{"compound": "amorphous InGaZnO4 of low density (5.53 g/cm³)", "system": "O atom (neighbours Ga at 1.88 Å (which has 4 O), In at 2.12 Å (5 O), In at 2.18 Å (5 O); 2.89 Å from the defect) at an O vacancy (charge +2; the missing O was bonded to 3 In; nearest metals In at 2.3 Å, In at 2.4 Å, In at 3.0 Å, Ga at 3.5 Å and In at 3.6 Å), 1 eV broadening, energy scale calibrated to ZnO's measured peak", "method": "r2SCAN with a full core hole", "remark": "not checked against measurements; a learned potential made the glass; includes a lasting rearrangement of the glass", "O K-edge XANES peak height (absolute cross section, peak 1 of 2) [Mb]": 0.93, "O K-edge XANES peak height (absolute cross section, 2nd of 2 peaks) [Mb]": 0.71}